First-principles data

oxygen-vacancy–hydrogen complex near the interface of an amorphous Al2O3 film on amorphous SiO2, at a depth of 2.6 Å in amorphous Al2O3 from interface 1
functional: TASK
remark: one site in one model; a metastable level in HSE06; the passivant doesn't stay bonded at the defect; includes a wider rearrangement of the stack; its depth differs with its charge; the same calculation in HSE06 missed its lab check
+3/+2 trap level above the valence band edge of amorphous Al2O3: 3.32 eV